[TASK] vacant N site near the boundary between Al2SiO5 and GaN(0001), 6.1 Å deep in GaN from interface 2, the N-polar (000-1) face of GaN in contact with Al2SiO5, 4-fold Ga coordinated (remark: one site in one model; a metastable level in HSE06; the same calculation in HSE06 missed its lab check): Fermi level position above the GaN VBM where the stable charge state changes between +2 and +1 = 0.20 eV, Fermi level position above the GaN VBM where the stable charge state changes between +1 and 0 = 2.92 eV, Fermi level position above the GaN VBM where the stable charge state changes between 0 and -1 = 2.76 eV
[TASK] H interstitial near Si3N4 on both polar faces of GaN, amorphous Si3N4 side of interface 1, 5.0 Å in, GaN Ga face (0001), bonds to 1 N when q = +1, to 1 Si when q = -1 (remark: one site in one model; a metastable level in HSE06; the same calculation in HSE06 missed its lab check): Fermi level position above the GaN VBM where the stable charge state changes between 0 and -1 = 0.88 eV
[r2SCAN] an Al vacancy near the interface of pseudomorphic Al0.25Ga0.75N on GaN(0001), 4.2 Å into the Al0.25Ga0.75N from interface 1, the Ga face, (0001), of GaN against Al0.25Ga0.75N, at a site bonded to 4 N (remark: one site in one model; a metastable level in HSE06; a broken-symmetry spin state; the same calculation in HSE06 missed its lab check): Fermi level position above the GaN VBM where the stable charge state changes between +1 and 0 = 0.06 eV
[HSE06] Ga vacancy near the SiO2/GaN interface, polar faces, 6.0 Å deep in GaN from interface 1, the Ga-polar (0001) face of GaN in contact with SiO2, 4-fold N coordinated (remark: one site in one model; the defect moves or rebonds away from this site; not converged with the cell's size; an unsure charge correction; this method missed its lab check): Fermi level position above the GaN VBM where the stable charge state changes between +4 and +3 = 0.29 eV, E_c − E(+4/+3), GaN = 2.92 eV, defect level (+4/+3) above E_V of a-SiO2 = 1.31 eV, thermodynamic transition level (+4/+3), energy below the conduction band minimum of amorphous SiO2 = 6.16 eV, Fermi level position above the GaN VBM where the stable charge state changes between +3 and 0 = 1.11 eV, E_c − E(+3/0), GaN = 2.10 eV
[TASK] interstitial hydrogen close to the interface between HfO2 and GaN(0001), depth 2.4 Å in GaN from interface 2 (N-polar (000-1) GaN/HfO2), q = +1: bonded to 1 N, q = -1: bonded to 3 Ga (remark: one site in one model; a metastable level in HSE06; the same calculation in HSE06 missed its lab check): Fermi level position above the GaN VBM where the stable charge state changes between 0 and -1 = 0.91 eV